r2SCAN gives the (001) surface of Ba2Hg(BO3)2 [C2/m] (remark: perhaps lowered by a distortion) a surface energy γ of 0.43 J/m2.

r2SCAN+rVV10 predicts that CH2O2F2·HF [P-1] has a density of 2.16 g/cm3 and a cohesive energy per atom of 4.06 eV/atom.

r2SCAN+rVV10 gives InSi2P [Pmn21, No. 31] a frequency of the softest optical mode at the Brillouin-zone center of 54 1/cm, a highest zone-centre phonon wavenumber with the longitudinal-optical (LO) correction of 494 1/cm and a reciprocal effective permittivity for polarons (1/ε∞ − 1/ε0) of 0.0100.

r2SCAN predicts that SmHfZr4GeNbO16 [P2221, No. 17] has a density of 6.69 g/cm3 and an energy relative to competing phases of 38 meV/atom.

HSE06 predicts that GaSiS [R-3m, No. 166] has a calculated min. direct gap of 1.87 eV.

Meep, on r2SCAN gives TaVN2 [P-6m2, No. 187] a wire-grid polarizer extinction ratio at 365 nm of 32.0 dB and a 365 nm transmittance as a wire-grid polarizer of 64 %.

r2SCAN predicts that B4As3P [Pmn21, No. 31] has a density of 4.72 g/cm3, an energy relative to competing phases of 35 meV/atom and a cohesive energy per atom of 4.78 eV/atom.

r2SCAN+rVV10 predicts that the (100) Zr3Ag surface [Pm-3m, No. 221] has a surface energy γ of 1.86 J/m2.

r2SCAN gives Mo5Si2As [I4/mcm, No. 140] a density of 8.71 g/cm3, an energy relative to competing phases of 155 meV/atom, a cohesive energy per atom of 5.25 eV/atom and a Fermi-level density of states of 0.77 per eV per atom.

r2SCAN gives kesterite-type Cu2ZnSiTe4 a shear modulus of elasticity of 28 GPa and an E of 73 GPa.

r2SCAN predicts that Dy8CP6 [Fm-3m, No. 225] has an atomic volume of 23.4 Å3/atom.

r2SCAN+U predicts that CuTcO4 [I-4, No. 82] has a net magnetic moment μ of 0.00 μB per atom.

r2SCAN+rVV10 gives the (0001) SnTe2 surface [P-3m1, No. 164] a WF of 5.38 eV.

the Boltzmann equation for a metal (on r2SCAN's electron-phonon coupling, with PBEsol's spin-orbit correction) gives HfCu4Si2 [P42/mnm, No. 136] an electron mean free path at 300 K of 8.7 nm, a ρph(300 K) of 20.70 uOhm cm, a r2SCAN square-wire resistivity ρ (w = 8 nm, T = 300 K, any SOC correction included) of 34.1 uOhm cm, a r2SCAN Drude scattering time τ of electrons at 300 K, including any SOC correction of 13.4 fs, a resistivity anisotropy ρ_max/ρ_min (r2SCAN, with any spin-orbit correction) of 1.14 and an electrical resistivity due to phonon scattering at 300 K in the direction of highest conductivity (r²SCAN plus any spin-orbit coupling correction) of 19.05 uOhm cm.

r2SCAN predicts that AgCrP2S6 [P312, No. 149] has a density of 3.37 g/cm3 and a cohesive energy per atom of 3.55 eV/atom.

r2SCAN gives the (10-10) surface of Ti2InC [P63/mmc] a surface energy γ of 1.87 J/m2.

r2SCAN+rVV10 with independent particles and HSE06's gap, at long wavelengths gives Mo5Si3Te3Se7S6 [Pm] (gap: HSE06, wavelength: 589, thickness: 500) a zero-frequency IPA refractive index n(0) of 2.96 and an IPA birefringence Δn(0) in the static limit of 0.637.

HSE06 predicts that Be2Ga3BO8 [R3] has a calculated electronic band gap of 5.57 eV.

r2SCAN predicts that YFe3CoSb12 [R-3] (remark: the magnetic order is undecided) has a maximum local magnetic moment of 0.61 μB, a μ0M of 0.00 T and a FM stabilisation energy against the most favourable competing order of 0.0 meV per magnetic atom.

r2SCAN predicts that Ca2BiNbO6 [P21/c, No. 14] has a density of 5.84 g/cm3, an energy relative to competing phases of 54 meV/atom and a cohesive energy per atom of 5.69 eV/atom.

r2SCAN gives Sn4MoO11 [P-1, No. 2] a bulk modulus B0 of 158 GPa.

In experiments on TaSe2 (phase not stated), the bulk modulus is 44 GPa. LDA predicts that 1T-TaSe2 has a bulk modulus B0 of 51 GPa.

r2SCAN+rVV10 predicts that NH4In4IBr4 [P-4, No. 81] has an energy relative to competing phases of 34 meV/atom.

r2SCAN's bands fitted to HSE06's (with spin-orbit coupling) predicts that GeO2 [I41/amd, No. 141] (temperature: 300, bands: hse06, carriers: electrons, doping: 19) has an Eg used (HSE06+SOC) of 4.48 eV.